Q: What does GGA-PBE give for a neutral vacant oxygen site (3-fold site) in ordered Hf0.25Zr0.5Ti0.25O2 (I-4) (24-atom supercell, referenced to the pure elements) (remark: doubtful: it includes the strain energy of another functional's geometry)?
A: The E_form is 5.53 eV.

Task: estimate the GGA-PBE result for a neutral vacant phosphorus site in ordered In0.5Ga0.5P0.5As0.5 (R3m) (28-atom supercell, referenced to the pure elements).
Answer: E_form 2.39 eV

Task: estimate the revTPSS result for a neutral vacant titanium site in CsCl-type TiZn (Zn-rich case, periodic cell with 32 atoms) (remark: doubtful: it includes the strain energy of another functional's geometry).
Answer: E_form 2.02 eV

Task: estimate the GGA-PBEsol result for a neutral chlorine-on-phosphorus antisite defect (site 2 of 2) in ordered Li4PBr0.5Cl0.5 (P2/m) (24-atom supercell, referenced to the pure elements).
Answer: E_form -0.05 eV